Calculated properties

Task: estimate the ωB97M-V/C-PCM//B3LYP-D4 result for the water-phase oxidation of Si-H in the SiGe model cluster Si(GeH3)3-H by H2O2 with NH3 (+3 explicit H2O, [preassociated etchant] = 1 M, stepwise oxidation) (remark: this method missed its lab check).
Answer: Gibbs free energy of the reactant complex relative to the separated reactants at 25 °C 42.7 kJ/mol, first transition-state free energy referenced to the reactants at infinite separation (silicon–oxygen bond formation, 25 °C) 71.1 kJ/mol, G_rel of the intermediate (adduct, 25 °C, separated reactants as reference) 52.9 kJ/mol and ΔG(separated reactants → product complex) at 25 °C -378.3 kJ/mol